Q: What does SCAN give for niobium oxynitride in I4₁md?
A: The energy of formation is -1.91 eV per atom.

Task: estimate the DFT-r2SCAN result for AuTa₃O₈ in Ibam.
Answer: energy of formation -2.65 eV per atom

Task: estimate the r2SCAN+rVV10 result for Zn₅(CN₂)₄(OH)F in Imm2.
Answer: energy of formation -0.47 eV per atom

Task: estimate the r2SCAN+rVV10 result for Pt₂GeS₆ in P3̄1m.
Answer: energy of formation -0.46 eV per atom

Q: What does DFT-r2SCAN give for AlSnSbO₆ in P312?
A: The energy of formation is -2.12 eV per atom.

Q: What does r2SCAN+rVV10 give for Ca₅Al₆ in Cmmm?
A: The energy of formation is -0.26 eV per atom.

Q: What does DFT-HSE06 give for LiTiPtGa in F4̄3m?
A: The energy of formation is -0.91 eV per atom.

Q: What does DFT-r2SCAN give for CaNi₂O₄ in P2/c?
A: The energy of formation is -1.67 eV per atom.

Q: What does r2SCAN+D4 give for ScSi₃Te₆ in R3?
A: The energy of formation is -0.38 eV per atom.

Q: What does DFT-r2SCAN give for NaDyF₄ in P3?
A: The energy of formation is -4.05 eV per atom.

Q: What does DFT-r2SCAN give for Sn₄O₇ in P2₁/c?
A: The energy of formation is -1.78 eV per atom.

Task: estimate the DFT-r2SCAN result for Mn₂HS in Cmcm.
Answer: energy of formation -0.46 eV per atom

Task: estimate the DFT-r2SCAN result for L-antimony(III) oxyfluoride in Pnma.
Answer: energy of formation -1.91 eV per atom

Q: What does DFT-r2SCAN give for HfTa₉Nb₂C₆ in P31m?
A: The energy of formation is -0.68 eV per atom.

Q: What does DFT-r2SCAN give for FeCo₂Ni in P4/mmm?
A: The energy of formation is -0.06 eV per atom.

Q: What does DFT-HSE06 give for Li2CdZn2Ge3P4S4 in P-4?
A: The energy of formation is -0.58 eV per atom.

Q: What does DFT-r2SCAN give for CdTeSe in P2₁3?
A: The energy of formation is -0.39 eV per atom.

Task: estimate the DFT-r2SCAN result for MgSi₄C₄ in R3̄m.
Answer: energy of formation -0.21 eV per atom

Task: estimate the DFT-r2SCAN result for LiFeSi2 in Fm-3m.
Answer: energy of formation -0.09 eV per atom

Q: What does r2SCANh give for Hf3ON3 in I-43m?
A: The energy of formation is -2.22 eV per atom.

Task: estimate the DFT-r2SCAN result for CuAlSi₂As₄ in P4̄2c.
Answer: energy of formation -0.23 eV per atom

Q: What does DFT-r2SCAN give for LiZn₂Ge in F4̄3m?
A: The energy of formation is -0.04 eV per atom.

Q: What does DFT-HSE06 give for ScIn(OCN)₂(OH)₄ in P1?
A: The energy of formation is -1.28 eV per atom.

Task: estimate the DFT-r2SCAN result for Sc₂AsS in I4₁/amd.
Answer: energy of formation -1.88 eV per atom

Task: estimate the r2SCAN+rVV10 result for K₄Te₃S₃ in P1.
Answer: energy of formation -0.93 eV per atom

Q: What does DFT-HSE06 give for SiTe2 in Fdd2?
A: The energy of formation is -0.12 eV per atom.

Task: estimate the DFT-HSE06 result for K₂PdTe in Cmcm.
Answer: energy of formation -0.86 eV per atom

Q: What does r2SCAN+rVV10 give for CuAlTeSe in P222₁?
A: The energy of formation is -0.53 eV per atom.

Q: What does rev-vdW-DF2 give for In₄Ta₄MoSe₁₀ in R3m?
A: The energy of formation is -0.65 eV per atom.

Q: What does r2SCAN+U give for Cu₃Mn₃O₈ in P4₃2₁2?
A: The energy of formation is -1.45 eV per atom.

Task: estimate the r2SCAN+rVV10 result for Ba₄AgHgSiSb in P4/mmm.
Answer: energy of formation -0.67 eV per atom

Q: What does r2SCAN+rVV10 give for ClO₃F in R3m?
A: The energy of formation is -0.16 eV per atom.